Crystal	Space group	System	Functional	Remark	Result
Co<sub>2</sub>S<sub>25</sub>	P1, triclinic	middle pair	LDA	doubtful: it includes the strain energy of another functional's geometry	pair interaction energy E<sub>int</sub> (negative values indicate attraction) -2.737 eV
Ca<sub>3</sub>La<sub>4</sub>	I4/mmm, tetragonal	-	BLYP	-	calculated bandgap energy 0.0 eV
Ag<sub>2</sub>CrGaF<sub>8</sub>	Cmmm, orthorhombic	-	r²SCAN	doubtful	directional harmonic mean hole mass ⟨1/m<sub>h</sub>*⟩⁻¹ 3.632 mₑ
VNi<sub>2</sub>Si<sub>3</sub>	P-4m2, tetragonal	Bi substitutional on Si (Bi<sub>Si</sub>) (site 1 of 3), 8.33% Bi	MS-PBEl	-	DOS near E<sub>F</sub> (about ±0.4 eV) 0.481 states/eV per atom; DOS spin polarization near E<sub>F</sub> 32.52 %
Pt<sub>2</sub>Bi<sub>3</sub>Te	P-3, trigonal	-	vdW-DF3-opt1	-	DOS near E<sub>F</sub> (about ±0.4 eV) 0.470 states/eV per atom
Pt<sub>3</sub>Ni<sub>4</sub>	Immm, orthorhombic	(010) slab, 3.6 Å film	r²SCAN	-	vacuum work function 5.1 eV
GaAlNP	P-4m2, tetragonal	Sn substitutional on Al (SnAl), 1 in 8	TM	-	DOS near E<sub>F</sub> (about ±0.4 eV) 0.068 states/eV per atom
BaCeN<sub>2</sub>	P6<sub>3</sub>/mmc, hexagonal	(11-20) slab, 9.1 Å film	HISS	-	CBM depth below vacuum 1.0 eV
L21 MnRu<sub>2</sub>Ga	-	(110) slab, 4.2 Å film	PBEsol	not the ground state	magnetic moment 0.5 μB per atom
Pd<sub>13</sub>Cu<sub>3</sub>	Amm2, orthorhombic	-	r2SCAN+D3(BJ)	-	DOS near E<sub>F</sub> (about ±0.4 eV) 1.357 states/eV per atom
CaTi2O4-type MgAl<sub>2</sub>O<sub>4</sub>	-	P substitutional on Mg (PMg), 10% P	HSE06	-	calculated maximum gap around the Fermi energy 2.800 eV; calculated energy separation between the highest filled and lowest empty states 2.800 eV; net μ<sub>spin</sub> per cell 1 Bohr magnetons; highest spin moment of any atom 0.267 Bohr magnetons
IrRh	Pmmn, orthorhombic	(001) slab, 10.8 Å film	r²SCAN	-	surface energy σ 2.6 J/m^2
Sn2Ge11Si3	Pm	neutral Si vacancy (next to 1 Ge, 1 Si and 2 Sn), 32-atom cell, from the pure elements	BEEF-vdW	doubtful: it includes the strain energy of another functional's geometry	ΔE<sub>f</sub> 0.8 eV
LaPtPdIn	P6<sub>3</sub>mc, hexagonal	-	r²SCAN	-	heat of formation -1.0 eV per atom
CaZn2Al2	Cmme	Ge substituting for Al (5-fold site), 1 in 12	BEEF-vdW	doubtful: it includes the strain energy of another functional's geometry	ΔE<sub>sub</sub> -0.4 eV
K2NiBr5	I4mm	neutral K interstitial, 32-atom cell	HSE06	-	calculated maximum gap around the Fermi energy 0.998 eV; net μ<sub>spin</sub> per cell 5 Bohr magnetons